RuAgF6 (P-31c), O substituting for F, 8.33% O by DFT (PBEsol) → lattice constant a 5.199 Å, lattice constant c 9.885 Å, mean distance from the doped site to its nearest neighbour 1.688 Å, change in volume per atom -4.774 %
Rh$_{2}$Au$_{3}$Zn$_{4}$ (P$\bar{3}$m1, #164), (10$\bar{1}$0) face, 11.1 Å thin film by HSE06 hybrid DFT → work function 4.63 eV
Zr2SSeTe2 (#6) by DFT-LDA → computed band gap 0.00 eV
layered antiperovskite Na$_{4}$OI$_{2}$, (100) face, 6.9 Å thin film by r²SCAN+D4 → surface energy 0.35 J/m²